First-principles data

r2SCAN with half a core hole run on reduced-density amorphous InGaZnO4 (ρ = 5.24 g cm⁻³), O atom (of a hydroxyl; neighbours Zn at 2.03 Å (which has 4 O), Zn at 2.11 Å (4 O), Zn at 2.12 Å (4 O); H at 0.971 Å; 0.97 Å from the defect) at interstitial H (charge +1; as a hydroxyl; nearest metals Zn at 2.5 Å, Zn at 2.6 Å, Zn at 2.6 Å, In at 2.7 Å and In at 3.2 Å) (remark: such values missed their lab check; a learned potential made the glass; includes a lasting rearrangement of the glass) finished: oxygen K-edge absorption threshold shift ΔE relative to the same atom in the absence of the defect = 2.28 eV, O K-edge NEXAFS centroid shift referenced to the same atom without the defect = 1.42 eV
HSE06 ΔSCF on r2SCAN geometries run on diamond cubic silicon, (Bi_{Si} + B_{Si}) complex, charge 0, atom: Si with 3 Si at 2.34 Å and 1 Bi at 2.64 Å, 2.6 Å from the defect (remark: such values missed their lab check; one k-point can split like atoms by about 0.3 eV; the frozen core may make Si's shifts 10 to 20% too large) finished: Si 2p binding energy shift with respect to the pristine bulk = 0.16 eV
PBEsol ΔSCF on r2SCAN+rVV10 geometries run on OH-terminated amorphous SiO2 (4.1 OH nm⁻²), Hf atom (bonded to 4 Cl, and to 2 O of the surface) of intact adsorbed HfCl4, coverage 0.69 per nm² (remark: not checked against measurements; one small patch, and a learned potential made the glass; the surface is metastable, as it has a lower form; less sure for a transition metal in a compound) finished: Hf 4f7/2 binding energy shift relative to Hf bonded to 4 Cl in gas-phase HfCl4 = -1.35 eV
rev-vdW-DF2 run on CHNH adsorbate on Ru(10-11) (remark: this method missed its lab check) finished: formation energy E_f with respect to gaseous CH4, NH3 and H2 = 0.11 eV